Calculated properties

r²SCAN predicts that an In atom (bonded to 6 O; 3.53 Å from the defect) at an O vacancy holding one H (charge -1; as H on metal; the missing O was bonded to 3 In and 1 Ga; nearest metals In at 1.6 Å, In at 1.8 Å, In at 2.2 Å, Zn at 3.5 Å and Ga at 3.6 Å) in amorphous-phase InGaZnO<sub>4</sub> (remark: not checked against measurements; a learned potential made the glass; metals trap two of the electrons, and in HSE06 such forms are almost never as stable as charge +1; without the cell's charged background, about 0.2 eV higher per unit of positive charge; with the core hole its sign may differ) has an initial-state In 1s binding energy relative to the average for indium in the defect-free film of -0.11 eV and an In 1s binding energy shift without final-state effects, relative to the same atom in the absence of the defect of 0.07 eV.